Simulation summary

| Crystal | Space group | Theory | Mean atomic volume [Å³ per atom] |
|---|---|---|---|
| Ba2ScBiO6 | Fm-3m | r2SCAN meta-GGA | 14.7 |